Computed values

According to RPBE//r2SCAN+rVV10, the removal of one surface atom as CuCl(g) on initially bare Cu(111), after adsorbing 9.1 Cl per nm² (0.66 nm² cell) (remark: not checked against measurements; an upper bound) has a removal energy of the most easily removed site found, with surface species providing any ligands of 0.59 eV.
According to rev-vdW-DF2//r2SCAN+rVV10, the removal of one surface atom as GeF4(g) on Si0.5Ge0.5(100)-(2×1), with one Cl on each dimer atom, after replacing 6.5 Cl per nm² by F (1.23 nm² cell) (remark: not checked against measurements; a rebuilt layer, which a real surface needn't reach; an upper bound; one random arrangement of the alloy) has a removal energy of the most easily removed site found, with surface species providing any ligands of 5.83 eV.
At the RPBE//r2SCAN+rVV10 level, the removal of one surface atom as SiHBr(g) on Si(100)-p(2×2) + 5.1 HBr/nm², adsorbed on the bare buckled-dimer surface (1.18 nm² cell) (remark: not checked against measurements; a rebuilt layer, which a real surface needn't reach; an upper bound) shows a removal energy of the most easily removed site found, with surface species providing any ligands of 2.78 eV.
At the HSE06//r2SCAN+rVV10 level, the removal of one surface atom as H2O(g) on 7.6 HCl/nm² adsorbed on hydroxylated monoclinic HfO₂(001) with an initial bridging-OH coverage of 7.6 nm⁻² (1.05 nm² cell) (remark: not checked against measurements; an upper bound) shows a removal energy of the most easily removed site found, with surface species providing any ligands of 1.36 eV.
According to rev-vdW-DF2//r2SCAN+rVV10, the removal of one surface atom as H2O(g) on surface obtained by adsorbing 9.9 HCl per nm² on bare a-Al₂O₃ (1.11 nm² cell) (remark: not checked against measurements; a rebuilt layer, which a real surface needn't reach; an upper bound; one patch of a glass that a learned potential made) has a removal energy of the most easily removed site found, with surface species providing any ligands of 1.08 eV.